{"formula": "vacant Si site near the boundary between Si₂N₂O and a Si(001) substrate", "case": "Si side of interface 1, 2.3 Å in, site bound to 4 Si", "xc": "HSE06", "remark": "one site in one model; one charge is only metastable; a nearby site is lower; a lower state of another sort isn't counted; includes a wider rearrangement of the stack; this method missed its lab check; includes rebonding", "optical (vertical) transition level ε_opt(-1→0) above the valence band edge of Si [eV]": 0.62, "reorganisation energy released in charge state 0 after vertical charge transition from -1 [eV]": 1.02, "configuration-coordinate difference ΔQ between the 0 and -1 charge states [amu^½ Å]": 17.5}
{"formula": "nickel monosilicide (NiSi)", "sg": "Pnma", "case": "lanthanum replacing silicon (La_Si), rich limits from the elemental reference phases or the onset of spontaneous vacancy formation, neglecting secondary compound phases", "xc": "RPBE on r²SCAN geometries", "remark": "not checked against measurements; may not be converged with the cell's size", "dissolution energy of La from bulk La (Ni-rich) [eV]": 1.38, "dissolution energy of La from bulk La (Si-rich) [eV]": 2.31}
{"formula": "adatom on Ni(111)", "case": "reaction NiCl2(N2H4)2* → NiCl2(N2H4)2(g) at the added Ni atom (originally bonded to 3 Ni), A = 1.30 nm² per surface cell", "xc": "r²SCAN+rVV10", "remark": "not checked against measurements; a state may be metastable; another spin state is close in energy", "energy required for desorption of the etch product [eV]": 3.27}
{"formula": "ferroelectric lithium niobate", "case": "bismuth replacing lithium (Bi_Li), best-case growth conditions for incorporation, μ_Bi = 0 eV and μ_Li = -2.58 eV with the elemental standard states as zero", "xc": "r²SCAN with HSE06 band edges", "remark": "not checked against measurements", "energy of formation for net charge +3 with the electron chemical potential at the VBM [eV]": -7.02, "energy of formation for net charge +2 with the electron chemical potential at the VBM [eV]": -5.25, "midgap formation energy [eV]": -0.22}
{"formula": "AbA-BaB-AcA configuration of a MoSe₂-MoSe₂-WSe₂ heterostack (bottom → top)", "case": "stacking listed bottom to top, anions in uppercase, layers strained to a common in-plane lattice constant", "xc": "rev-vdW-DF2", "remark": "not checked against measurements; sensitive to the choice of valence shells", "interlayer binding energy per unit area per interface [meV/Å²]": 22.71}
{"formula": "the reaction CHCHCHCC* → CHCHCC* + CH* on Al-terminated Ni2Al3(10-11)", "xc": "RPBE//rev-vdW-DF2", "remark": "not checked against measurements", "reaction energy with each species adsorbed separately [eV]": -0.55}
{"formula": "β-Si₃N₄(0001) surface with 6.0 NH₂ and 6.0 NH groups per nm²", "case": "C atom (in C3H12HfN3; bonded to 3 H and N) of the adsorbed product of the step N-Hf(NH2)(NEtMe)2* + NH3 → N-Hf(NH2)2(NEtMe)* + HNEtMe (earlier: Hf(NEtMe)4 binds at N-H and loses NEtMe as HNEtMe, then NH3 replaces the grafted group's NEtMe with NH2, releasing HNEtMe), surface coverage 0.67 nm⁻²", "xc": "HSE06 ΔSCF on r²SCAN+rVV10 geometries", "remark": "not checked against measurements; the product may have lower forms", "core-level C 1s binding-energy shift relative to C bonded to 3 H and N in gaseous Hf(NEtMe)4, a mean over 4 such atoms [eV]": -1.34}
{"formula": "bare Co(0001) surface", "case": "reaction AlMe* → Al* + Me* (further dissociation; following AlMe3 → AlMe2* + Me* and then AlMe2* → AlMe* + Me*; the grafted Al is bonded to three Co of the surface), lateral cell area of 0.84 nm²", "xc": "RPBE//r²SCAN+rVV10", "remark": "not checked against measurements", "reaction energy [eV]": 1.26}